- rhombohedral Al<sub>8</sub>PAs<sub>5</sub>Sb<sub>2</sub> [R3m], biaxial ε<sub>∥</sub> = -0.5%, (11-20) plane: DFT-PBEsol mean atomic volume 24 Å³ per atom